DFT results

clean AlN(10-10), neutral Sb atom on N's site, 1.23 nm² cell
functional: r2SCAN+rVV10
q(Sb) from Bader partitioning, layer 6: -2.19 e